compound, space group, theory, result
rhombohedral SnRbBr₃, "R3c, #161", HSE06 hybrid DFT, calculated Eg (direct) 2.73 eV
cubic NiAgKF₆, "F-43m, #216", HSE06 hybrid DFT, calculated Eg (direct) 2.64 eV
orthorhombic NbTaRb₂O₆, "Pmm2, #25", r2SCAN meta-GGA, calculated Eg (direct) 3.40 eV
monoclinic BeSr₂P₂, "P2₁/c, #14", HSE06 hybrid DFT, calculated Eg (direct) 1.70 eV
tetragonal TiCaN₂, "I-42d, #122", HSE06 hybrid DFT, calculated Eg (direct) 3.83 eV
tetragonal Cr₂BaSe₂, "I4/mmm, #139", HSE06 hybrid DFT, calculated Eg (direct) 0.73 eV
rhombohedral BaMgC₂O₆, "R-3m, #166", HSE06 hybrid DFT, calculated Eg (direct) 6.15 eV
tetragonal TiTl₂Br₆, "I4/m, #87", HSE06 hybrid DFT, calculated Eg (direct) 2.49 eV
orthorhombic NaO₃, "Imm2, #44", HSE06 hybrid DFT, calculated Eg (direct) 3.48 eV; mass per unit volume 2.17 g/cm^3
hexagonal InBa₃B₉O₁₈, "P6₃/m, #176", HSE06 hybrid DFT, calculated Eg (direct) 7.23 eV
RbAu2Br7, P-1, HSE06 hybrid DFT, calculated Eg (direct) 1.59 eV
cubic KBrF₆, "F-43m, #216", PBE0, calculated Eg (direct) 6.06 eV; mass per unit volume 2.46 g/cm^3; decomposition energy ΔEd (compound minus competing phases) 24 meV per atom
rhombohedral LiSbSe₂, "R-3m, #166", r2SCAN meta-GGA, calculated Eg (direct) 0.91 eV
trigonal LaPb₂F₇, "P3m1, #156", HSE06 hybrid DFT, calculated Eg (direct) 5.98 eV; mass per unit volume 7.26 g/cm^3; decomposition energy ΔEd (compound minus competing phases) 50 meV per atom
Sr2MnTeO6, Fm-3m, HSE06 hybrid DFT, calculated Eg (direct) 2.37 eV; mass per unit volume 5.80 g/cm^3
orthorhombic Au₂K₄Te, "Cmmm, #65", HSE06 hybrid DFT, calculated Eg (direct) 2.02 eV